Simulation summary

| crystal | symmetry | method | crystal density [g/cm^3] | formation energy with respect to competing phases [meV per atom] | cohesive energy per atom [eV atom⁻¹] |
|---|---|---|---|---|---|
| Cd2I6Sn2Te | P-3m1 | r2SCAN+rVV10 | 5.59 | 14 | 2.46 |